Simulation summary

half-monolayer (2×1) phase of O in triply coordinated sites on Mo(110), N atom (in C2H6N; bonded to 2 C, and to 2 Mo of the surface) of reacted Hf(NMe2)4 (split into C6H18HfN3 (on Mo and O) and C2H6N (on Mo)), coverage 0.89 × 10¹⁴ cm⁻²
functional: RPBE ΔSCF on r²SCAN+rVV10 geometries
remark: its lab check passed, but had no case like this; other products may be lower
core-level N 1s binding energy (from the Fermi level, calibrated to one measured line): 398.30 eV

molybdenum disilicide (MoSi₂) [I4/mmm], Ru diffusing by the vacancy mechanism, replacing molybdenum, with a molybdenum-site vacancy as its partner
functional: PBEsol on r²SCAN geometries
remark: not checked against measurements; may not be converged with the cell's size
solute-vacancy binding energy (positive if they attract): 0.23 eV

a-HfO₂ functionalized with OH at 6.7 groups/nm², surface Hf atom (bonded to 6 O, and to F of the adsorbate; 3.1 Å below the adsorbate-free surface's top heavy atom) beside intact adsorbed WF6, coverage 0.84 × 10¹⁴ cm⁻²
functional: HSE06 ΔSCF on r²SCAN+rVV10 geometries
remark: its lab check passed, but had no case like this; one small patch, and a learned potential made the glass; partly dissociated, with a bond stretched by over 18%; its calibration, in a metal, may not carry over; a bond of the surface opens; less sure for a transition metal in a compound
core-level Hf 4f7/2 binding energy (from the vacuum level of the adsorbate-free surface, calibrated to one measured line): 21.28 eV

normal-density amorphous SiO₂ generated by bond switching, reaction Si-O + HF → Si-F + H-O of one molecule with one Si-O bond, one site chosen for a low-lying TS, d(Si–O) = 1.64 Å, ∠Si–O–Si = 129°, 4 O on the attacked Si, 2 Si on the leaving O
functional: transition-state theory on r²SCAN+rVV10
remark: not checked against measurements; the glass is a bond-switching model; the highest of 2 saddles; no tunnelling or back reaction
log10 of the prefactor in s⁻¹ (including the zero-point term, 900 °C): 12.2

fluorine interstitial (F_i) in amorphous InGaZnO₄, net charge -1, twofold-coordinated fluoride, Ga–F = 1.90 Å, Zn–F = 2.07 Å
functional: DFT (r2SCAN)
remark: a learned potential made the glass
highest harmonic wavenumber of the defect's atoms, with the host held: 417 cm-1
Bader charge of that F: -0.79 e

CH3CH(CH3)OH adsorbed on Si/Ti-terminated C54-TiSi2(131) (axes a < b < c)
functional: optB88-vdW//rev-vdW-DF2
remark: the same calculation in rev-vdW-DF2 missed its lab check on binding energies
harmonic free energy of adsorption at 10 Pa (200 °C): -0.32 eV
harmonic free energy of adsorption at 10 Pa (300 °C): -0.07 eV
harmonic free energy of adsorption at 10 Pa (400 °C): 0.17 eV

gaseous AlH2, name: aluminium dihydride
functional: B2GP-PLYP-D3(BJ)//ωB97X-D3(BJ)
adiabatic ionization energy: 7.06 eV

Co(CH₂CHCH₂)(CO)* dissociation into Co(CH₂CHCH₂)* and CO* on the Al/Co-terminated CoAl(110) surface
functional: harmonic transition-state theory on r²SCAN+rVV10//rev-vdW-DF2
remark: the same calculation in rev-vdW-DF2 missed its lab check on barriers; the energy of spin polarization is rev-vdW-DF2's; the program warned about an electronic state; may be too high, as its change with spin is borrowed; the slab's lower magnetic state isn't used
log10 of the forward rate constant in s⁻¹ (200 °C): 9.9
log10 of the forward rate constant in s⁻¹ (300 °C): 10.5
log10 of the forward rate constant in s⁻¹ (400 °C): 11.0
log10 of the backward rate constant in s⁻¹ (300 °C, per site at unit coverages): 7.1

fcc rhodium, vacancy–Ge defect pair (VRh–GeRh), at the lowest point of the migration energy curve
functional: DFT-PBEsol
remark: this method missed its lab check
lowest principal value of the elastic dipole (positive if it expands the crystal): -8.2 eV
middle principal value of the elastic dipole (positive if it expands the crystal): -7.9 eV
highest principal value of the elastic dipole (positive if it expands the crystal): -7.5 eV

step RuCl₂(CO)₃* + Al* → RuCl(CO)₃* + AlCl* on RuAl(100) with Al termination
functional: RPBE//rev-vdW-DF2
remark: this method puts whole depositions too far uphill
reaction energy (each species adsorbed separately): -0.30 eV

wurtzite-structure GaN containing 16.7 at.% zinc and 8.33 at.% niobium relative to total cations, no applied stress, one SQS realization with cell contents Ga₃₆Zn₈Nb₄N₄₈
functional: r²SCAN+rVV10
effective coordination number of Ga: 3.9
mean bond length of Ga: 1.945 Å
effective coordination number of Zn: 3.9
mean bond length of Zn: 2.020 Å
effective coordination number of Nb: 3.9
mean bond length of Nb: 1.949 Å

an O vacancy near the interface of amorphous Al2O3 on bixbyite In2O3(001), 0.0 Å into the bixbyite In2O3 from interface 1, total charge 0, reaction: the O vacancy + H2 → 2 H on its cations
functional: HISS + transition-state theory with a kT/h prefactor
remark: one path at one site in one model; not checked against measurements
log10 of the zero-point-corrected forward rate per second (at 125 °C): 2.2
log10 of the zero-point-corrected forward rate per second (at 400 °C): 6.8
log10 of the zero-point-corrected reverse rate per second (at 125 °C): -0.8
log10 of the zero-point-corrected reverse rate per second (at 400 °C): 5.1